Compound & Symmetry & System & Functional & Remark & Calculated band gap [eV] \\
\hline
BiLaO4 & I4_1/a, tetragonal & - & HSE & - & 2.9 \\
Ga3In5Te2Se6 & Cm, monoclinic & - & HSE06+D3 & - & 1.3 \\
Bi4Sc2Ba3 & C2/m, monoclinic & - & HSE & - & 0.8 \\
Zn2AgPd(110) surface & P4/mmm, tetragonal & 8.0 Å thick layer & HSE & - & 0.0 \\
IrMnMoSi(110) surface & F-43m, cubic & 4.2 Å thick layer & GGA-PBEsol & doubtful & 0.0 \\
RhAl3S6 & R-3 & (11-20) surface, 12.0 Å film & r²SCAN & - & 0.8 \\
Ta5W & Cmmm & (100) surface, 13.8 Å film & HSE & - & 0.0 \\
CuLi3Cl4 & R3m, rhombohedral & - & HISS & - & 4.4 \\